DFT results

Ni9FeHf2 (space group No. 123)
functional: SOGGA
net moment: 0.41 μB per atom

Co8Fe (space group No. 139)
functional: DFT (r2SCAN)
net moment: 1.91 μB per atom

Xe (space group No. 194), -1.2% biaxial strain parallel to (0001)
functional: r2SCAN+D3(BJ)
energy relative to the unstrained cell: 0.431 meV/atom
mean in-plane stress, positive in tension: -0.097 GPa

TlAgNa2F6 (space group No. 146), at a pressure of 5 GPa
functional: SG4
mean electron mass: 0.57 electron masses